First-principles data

tetragonal In₂CuBaGe in I4mm; r2SCAN; N(E_F): 0.28 per eV per atom
orthorhombic Pa₃B₂C₄ in Immm; r2SCAN; reflectance at a wavelength of 450 nm: 43 %; reflectance at a wavelength of 550 nm: 43 %; reflectance at a wavelength of 633 nm: 47 %; reflectance at a wavelength of 650 nm: 47 %
monoclinic AlPdNiF₆ in C2/c; r2SCAN+U; theoretical E_g^dir: 1.19 eV
hexagonal ordered Zr₂In₀.₅Ga₀.₅C in P6̄m2; r2SCAN (remark: metallic, and in good metals electrons carry most of the heat); K/G: 1.44; longitudinal sound velocity: 6.14 km/s; transverse elastic wave velocity v_t: 3.69 km/s; mean acoustic wave velocity: 4.08 km/s; T_Debye: 466 K; minimum phonon thermal conductivity: 1.1 W/mK
tetragonal Sn₃Ba₄O₁₀ in I4/mmm; GW (G₀W₀@r2SCAN); theoretical band gap: 3.5 eV
orthorhombic Sc₄CP₂ in Pbam; r2SCAN; C11: 199 GPa; C12: 65.9 GPa; C13: 67.8 GPa; C22: 178 GPa; C23: 60.5 GPa; C33: 188 GPa
Cd2PdNpO6 in C2/m; r2SCAN; absolute value of the spin moment μ_S at the Np site (SOC included): 0.87 μB; total spin magnetic moment with spin-orbit coupling: 0.94 μB per formula unit
tetragonal Ni₉Mn₂Ge in P4/mmm; r2SCAN; modulus of rigidity (G): 95.4 GPa; elastic modulus (E): 246 GPa; Poisson's ratio: 0.29; crystallographic density D_x: 8.83 g/cc; K: 193 GPa; universal elastic anisotropy (A_U): 0.95
orthorhombic In₂NiYb in Cmcm; r2SCAN; average atomic basin volume of ytterbium from Bader analysis: 17.3 Å3; average atomic basin volume of nickel from Bader analysis: 17.8 Å3; average atomic basin volume of indium from Bader analysis: 23.9 Å3
monoclinic Cu₄Gd₄Fr₂S₉ in C2/m; r2SCAN; E_f: -1.6 eV atom⁻¹
monoclinic LiFeCO₇S in P2₁; r2SCAN+U shifted to the HSE06 gap; lowest photon energy with direct absorption coefficient α_dir ≥ 1 μm⁻¹: 3.71 eV; theoretical onset energy in excess of the band gap E_g: 0.39 eV; lowest photon energy with direct absorption coefficient α_dir ≥ 10 μm⁻¹: 4.50 eV; coefficient of direct absorption for 589 nm light: 0.00 per μm; ideal solar cell efficiency η (thickness L = 0.5 μm, direct absorption): 1.0 %
monoclinic Zn₄CuBa in C2/m; r2SCAN; free-carrier plasma energy without interband screening: 3.62 eV; minimum unscreened ħω_p over polarizations: 3.32 eV; energy of the lowest plasmon mode: 10.55 eV; LSPR quality factor −ε′/ε″ (λ = 633 nm): 0.25; solar absorptance of an opaque sample: 35 %; visible light transmission (VLT) through a 10 nm film: 19 %
KIn(BF4)2 in P-3; r2SCAN; volume per atom: 17 Å3/atom
rhombohedral Ag₂Te₃ in R3̄m; r2SCAN+rVV10; average atomic basin volume of silver from Bader analysis: 19.5 Å3; average atomic basin volume of tellurium from Bader analysis: 29.4 Å3
tetragonal MnK₃BrF₆ in P4/mbm; r2SCAN+U; average atomic basin volume of potassium from Bader analysis: 20.7 Å3; average atomic basin volume of manganese from Bader analysis: 6.2 Å3; average atomic basin volume of bromine from Bader analysis: 39.3 Å3; average atomic basin volume of fluorine from Bader analysis: 16.4 Å3
monoclinic RbCN₃O₆ in P2₁/c; r2SCAN; c-axis hole mass m_h,c: 22 m_e; hole effective mass along [010]: 32 m_e
hexagonal In₂Pd₆P in P6̄2m; r2SCAN; ε_2 at 0.5 eV excluding the intraband (Drude) term: 47; ε_2 at 0.75 eV excluding the intraband (Drude) term: 30; ε_2 at 1 eV excluding the intraband (Drude) term: 17; ε_2 at 1.25 eV excluding the intraband (Drude) term: 15; ε_2 at 1.5 eV excluding the intraband (Drude) term: 18; ε_2 at 2 eV excluding the intraband (Drude) term: 28
monoclinic V₃O₂Te₄ in C2/m; r2SCAN+rVV10; magnetic moment per atom: 0.6 μ_B/atom
tetragonal Sn₄PtIr₃Mg₂ in P4̄m2; r2SCAN; lightness (L*): 80; a*: -1; CIELAB b*: 2; chroma in the CIE L*a*b* colour space: 2
rhombohedral Ru₃CoY₂ in R3̄m; r2SCAN; width of the hyperbolic region: 0.00 eV; average interband contribution to Im(ε) in the 800–2500 nm range: 57
tetragonal ZnPdLaSi₂ in I4̄m2; r2SCAN (remark: metallic, and in good metals electrons carry most of the heat); K/G: 1.70; longitudinal sound velocity: 5.49 km/s; transverse elastic wave velocity v_t: 3.15 km/s; mean acoustic wave velocity: 3.50 km/s; T_Debye: 396 K; minimum phonon thermal conductivity: 0.95 W/mK
LaY4Cu5 in P4/mmm; r2SCAN; ε_2 at 3 eV excluding the intraband (Drude) term: 8.0; ε_2 at 5 eV excluding the intraband (Drude) term: 8.4
Zr3CoSi2 in Pnma; r2SCAN; resistivity × MFP, worst axis: 59.4 ×10⁻¹⁶ Ω m²
CaPuO2(SeO3)2 in P-1; r2SCAN; VB effective density of states at 300 K: 2.5e+20 cm^-3; valence-band separation E_v1 − E_v2 within the VBM spin channel: 0.02 eV; energy distance to the opposite-spin VBM: 0.04 eV
tetragonal OsRuSrP₂ in I4̄m2; r2SCAN; N(E_F) including spin-orbit coupling: 0.35 per eV per atom
orthorhombic AgNa₂As in Cmcm; r2SCAN; m_e*[001]: 0.14 m_e; electron effective mass along a: 0.61 m_e; electron effective mass along b: 1.0 m_e
monoclinic WK₃Br₂Cl₆ in C2/m; r2SCAN+U+rVV10; volume per atom: 31 Å3/atom
monoclinic HfCl₂F₂ in P2/c; r2SCAN+rVV10 shifted to the HSE06 gap; n(0): 1.68; ε_inf: 2.82; n at 589 nm: 1.70; zero-frequency electronic birefringence Δn(0): 0.190; 589 nm birefringence: 0.210; Abbe no.: 39
Ra4Nb3VO12 in Im-3m; r2SCAN+U; magnetic moment per atom: 0.1 μ_B/atom
trigonal SnCa₂Br₆ in P3̄1m; r2SCAN+rVV10; zz component of the Br electric-field-gradient tensor in its principal axis system: 7.67 ×10²¹ V/m²; η_Q(Br): 0.43; absolute value of eQV_zz/h at the bromine nucleus: 57.2 MHz; highest zero-field quadrupole resonance frequency of the Br nuclei: 29.5 MHz
Zr6IrC4 in Cmcm; r2SCAN; shortest Zr–C bond length: 2.25 Å; shortest Zr–Ir bond length: 2.62 Å
MoPd8Pt2 in P-1; r2SCAN; mean net atomic charge of Mo from Bader analysis: 1.17 e; mean net atomic charge of Pd from Bader analysis: -0.06 e; mean net atomic charge of Pt from Bader analysis: -0.33 e